Computed values

According to PBEsol, La₂AgPtGa₄Al₈ (I4/mmm) has a density of states within about 0.4 eV of the Fermi energy of 0.255 states/eV per atom.

At the HSE06 level, Cd₆SnSiNF (F4̄3m) shows a wavenumber of the lowest-lying optical phonon at the Brillouin zone centre (negative if imaginary) of -82.56 cm^-1.

At the LDA level, TaW₃S₅Te₃ (P3m1) (under biaxial strain of -2.25% in the (0001) plane, other dimensions fixed) shows a calculated energy gap of 0.00 eV.

At the r2SCAN level, BaCaTi₂O₆ (Amm2) (biaxially strained by -1.5% in the (010) plane) shows an electron effective mass of 0.68 m_e.